Crystal  Space group  System  Method  Remark  Result
gamma-titanium monoaluminide  -  -  LDA  -  V/N 15.4 Å3/atom
LaNbO4  I41/a  +1.6% biaxial strain in the (001) plane, other dimensions held  MACE-MPA-0 (machine-learned potential)  -  E_strained − E_unstrained 6.315 meV atom⁻¹; average in-plane stress (tensile positive) 4.173 GPa
BiAlGaSb  Cc  -  r²SCAN  -  calculated direct gap E_g,dir 0.217 eV
W3Ge5As  C2  -  r²SCAN  -  heat of formation 0.30 eV atom⁻¹
AgI3  R-3m  -  rSCAN  -  heat of formation -0.30 eV atom⁻¹
MgAg2Sr2O2Se2  I4/mmm  -  GGA-PBEsol  doubtful  static ε_r 18.0
TlNa2CuO2  I4mm  -  GGA-PBEsol  doubtful: the cell is unstable against strain in DFT  C11 78.41 GPa; C12 31.31 GPa; C13 43.20 GPa; C33 76.95 GPa; C44 -5.20 GPa
AlCr2B  P6_3/mmc  +0.8% uniaxial strain along [11-20]  GGA-PBEsol  -  D(E) averaged from about 0.2 eV below to about 0.2 eV above E_F 0.878 states/eV per atom; E_strained − E_unstrained 0.530 meV atom⁻¹; axial stress under uniaxial loading (tensile positive) 1.993 GPa
VTa4HfC6  P-3m1  -  GGA-PBEsol  -  C33 563.8 GPa; C44 257.8 GPa; ν (Hill average) 0.217; v_L (polycrystal) 6.855 km/s; polycrystalline shear wave velocity 4.119 km/s; Debye temperature derived from elastic moduli 613.9 K
Ag3K2RbSb2  R-3m  -  PET-MAD-S 1.6 (machine-learned potential)  -  heat of formation -0.43 eV atom⁻¹
ordered V4Mo0.5W0.5Al  I4/mmm  -  vdW-DF3-opt1  -  D(E) averaged from about 0.4 eV below to about 0.4 eV above E_F 0.960 states/eV per atom
ordered InP0.75Sb0.25  R3m  -  PET-OMat-S (machine-learned potential)  -  heat of formation -0.16 eV atom⁻¹